compound & symmetry & system & method & result & experimental value \\
\hline
HfZrSb & Pnma & - & r²SCAN & ρ 9.72 g cm⁻³; formation energy with respect to competing phases 3 meV/atom; energy of cohesion 5.51 eV/atom; density of states at the Fermi level 0.75 per eV per atom & - \\
cubic Ir₇Sc₄Ge₆ & Im3̄m & - & r²SCAN & ρ 12.05 g cm⁻³; formation energy with respect to competing phases -109 meV/atom; energy of cohesion 6.18 eV/atom; density of states at the Fermi level 0.38 per eV per atom & - \\
gunningite (ZnSO₄·H₂O) & - & - & r2SCAN+rVV10 & ρ 3.44 g cm⁻³; formation energy with respect to competing phases -25 meV/atom; energy of cohesion 4.10 eV/atom & density 3.28 g/cm³ (288 K) \\
orthorhombic AlCoSc & Cmcm & - & r²SCAN & ρ 4.67 g cm⁻³; formation energy with respect to competing phases 21 meV/atom; energy of cohesion 4.57 eV/atom; density of states at the Fermi level 0.53 per eV per atom & - \\
orthorhombic Al₄FeGd & Pmma & - & r²SCAN & ρ 5.15 g cm⁻³; formation energy with respect to competing phases 43 meV/atom; energy of cohesion 4.23 eV/atom; density of states at the Fermi level 0.46 per eV per atom & - \\
LaMnSi & P4/nmm & no spin & r²SCAN & ρ 6.09 g cm⁻³; energy of cohesion 4.25 eV/atom; density of states at the Fermi level 0.815 per eV per atom & - \\
tetragonal VTa₂O₆ & P4₂/mnm & - & r2SCAN+rVV10 & ρ 8.21 g cm⁻³; formation energy with respect to competing phases -43 meV/atom; energy of cohesion 7.32 eV/atom & - \\
cubic ordered Hf₀.₅Ti₀.₅Ru & Fm3̄m & - & r²SCAN & ρ 11.35 g cm⁻³; formation energy with respect to competing phases 35 meV/atom; energy of cohesion 6.73 eV/atom; density of states at the Fermi level 0.16 per eV per atom & - \\
monoclinic ordered AgAlTe₁.₅Se₀.₅ & C2 & - & r²SCAN & ρ 5.21 g cm⁻³; formation energy with respect to competing phases 10 meV/atom; energy of cohesion 3.29 eV/atom & - \\
Sr2Bi2S5 & Pnma & - & r2SCAN+rVV10 & ρ 5.35 g cm⁻³; formation energy with respect to competing phases 21 meV/atom; energy of cohesion 4.04 eV/atom & - \\
orthorhombic Ga₉Ag₂Er₃ & Immm & - & r²SCAN & ρ 8.62 g cm⁻³; density of states at the Fermi level 0.401 per eV per atom & - \\
orthorhombic Ni₂Th & Cmmm & - & r²SCAN & ρ 10.68 g cm⁻³; formation energy with respect to competing phases 36 meV/atom; energy of cohesion 5.45 eV/atom; density of states at the Fermi level 1.04 per eV per atom & - \\
Bi3Se2S2 & C2/m & - & r2SCAN+rVV10 & ρ 6.86 g cm⁻³; formation energy with respect to competing phases 133 meV/atom; energy of cohesion 3.01 eV/atom; density of states at the Fermi level 0.38 per eV per atom & - \\
trigonal Cd₂BaP₂ & P3̄m1 & - & r2SCAN+rVV10 & ρ 5.56 g cm⁻³; formation energy with respect to competing phases -85 meV/atom; energy of cohesion 3.15 eV/atom & - \\
TlMgPO4·6H2O & Pmn21 & - & r2SCAN+rVV10 & ρ 3.12 g cm⁻³; formation energy with respect to competing phases -4 meV/atom; energy of cohesion 4.04 eV/atom & - \\
LaRhGe & Pnma & - & r²SCAN & ρ 8.52 g cm⁻³; formation energy with respect to competing phases 31 meV/atom; energy of cohesion 5.37 eV/atom; density of states at the Fermi level 0.30 per eV per atom & - \\
trigonal AlBaSiH & P3m1 & - & r²SCAN & ρ 3.78 g cm⁻³; formation energy with respect to competing phases -75 meV/atom; energy of cohesion 3.70 eV/atom & - \\
rhombohedral AlSe & R3m & - & r2SCAN+rVV10 & ρ 3.52 g cm⁻³; formation energy with respect to competing phases 11 meV/atom; energy of cohesion 4.04 eV/atom & - \\
hexagonal SiP & P6₃/mmc & - & r²SCAN & ρ 2.28 g cm⁻³; formation energy with respect to competing phases 5 meV/atom; energy of cohesion 4.20 eV/atom & SiP (Cmc21): density 2.4 g/cm³ (powder) \\
cubic AlMg₃N & Pm3̄m & - & r²SCAN & ρ 2.38 g cm⁻³; formation energy with respect to competing phases 334 meV/atom; energy of cohesion 3.02 eV/atom; density of states at the Fermi level 0.27 per eV per atom & - \\
orthorhombic Rh₂CaO₄ & Pnma & - & r2SCAN+rVV10 & ρ 6.86 g cm⁻³; formation energy with respect to competing phases -53 meV/atom; energy of cohesion 5.32 eV/atom & - \\
yavapaiite-type BaHfP₂O₈ & - & - & r2SCAN+rVV10 & ρ 4.80 g cm⁻³; formation energy with respect to competing phases -13 meV/atom; energy of cohesion 6.37 eV/atom & - \\
arsenopyrite-type OsAsS & - & - & r²SCAN & ρ 10.03 g cm⁻³; formation energy with respect to competing phases -50 meV/atom; energy of cohesion 5.09 eV/atom & density 10.03 g/cm³ (arsenopyrite type, 298 K, X-ray density) \\
Ti2AuN & P63/mmc & - & r²SCAN & ρ 9.55 g cm⁻³; formation energy with respect to competing phases 38 meV/atom; energy of cohesion 5.62 eV/atom; density of states at the Fermi level 0.37 per eV per atom & - \\
monoclinic Bi₃Sb₂Te₂ & C2/m & - & r2SCAN+rVV10 & ρ 7.68 g cm⁻³; formation energy with respect to competing phases 100 meV/atom; energy of cohesion 2.64 eV/atom; density of states at the Fermi level 0.25 per eV per atom & - \\
orthorhombic CaHfO3 & Pnma & - & r²SCAN & ρ 6.98 g cm⁻³; formation energy with respect to competing phases -38 meV/atom; energy of cohesion 7.05 eV/atom & - \\
beta-Mo₂HfO₈ & - & - & r²SCAN & ρ 5.83 g cm⁻³; formation energy with respect to competing phases -6 meV/atom; energy of cohesion 6.22 eV/atom & - \\
Föppl-structure Li₂O₂ & - & - & r2SCAN+rVV10 & ρ 2.42 g cm⁻³; formation energy with respect to competing phases -45 meV/atom; energy of cohesion 3.80 eV/atom & density 2.31 g/cm³ \\
tetragonal Al₂TiSi & I4/mmm & - & r²SCAN & ρ 3.64 g cm⁻³; formation energy with respect to competing phases 28 meV/atom; energy of cohesion 4.54 eV/atom; density of states at the Fermi level 0.45 per eV per atom & - \\
rhombohedral Sn₃SrTe₄ & R3̄m & - & r2SCAN+rVV10 & ρ 5.95 g cm⁻³; formation energy with respect to competing phases 38 meV/atom; energy of cohesion 3.48 eV/atom & - \\
tetragonal TiNiTeO₆ & P4₂nm & - & r²SCAN & ρ 5.70 g cm⁻³; formation energy with respect to competing phases -27 meV/atom; energy of cohesion 5.07 eV/atom & - \\
hexagonal Sc₆AsTe₂ & P6̄2m & no spin & r²SCAN & ρ 5.08 g cm⁻³; energy of cohesion 4.51 eV/atom; density of states at the Fermi level 0.579 per eV per atom & - \\